First-principles data

crystal  case  theory  remark  mean position above Ev of the Y d level in the conduction band [eV]  lower edge of the resonant Y d level in the CB with respect to the VBM [eV]  upper limit of the conduction-band Y d level above the valence band maximum (VBM) [eV]  degree of filling of the Y d-derived band lying in the conduction band [%]  proportion of the yttrium d level in the conduction band residing on yttrium [%]
Y-substituted InAs (F-43m, In-site dopant fraction 6.25%, dopant concentration 1.1×10²¹ cm⁻³)  periodic dopant array, charge state q = 0, cell fixed to the undoped r2SCAN+rVV10 lattice, no SOC  TASK on r2SCAN geometries  not checked against measurements  3.03  2.56  4.03  0.0  34